Computed values

IrF<sub>6</sub> adsorbed on the Ir(100) surface / rev-vdW-DF2 / shortest bond between an Ir atom of the adsorbate and an Ir atom of the surface: 2.62 angstrom / shortest adsorbate-to-substrate F–Ir bond distance: 2.06 angstrom / longest intra-adsorbate Ir-F bond length: 2.18 angstrom